{"formula": "Au2Ga2Se3S", "sg": "No. 6", "case": "using the Au2Al2Se3S cell parameters", "xc": "HSE06+D3", "minimum optical phonon frequency ω_min at the Γ point (imaginary modes negative) [cm^-1]": 41.95}